Simulation summary

Compound, Space group, Method, Result, experimental value
Ba₇Pd₅, C2/m, r²SCAN, energy of formation -0.48 eV per atom, -
BaAl₂Se₄, Cccm, r2SCAN+rVV10, density 4.21 g/cm³; energy above competing phases -57 meV/atom; cohesive energy 4.45 eV/atom, BaAl2Se4 (P4/nnc): density = 4.18 g/cm³ (directly measured density)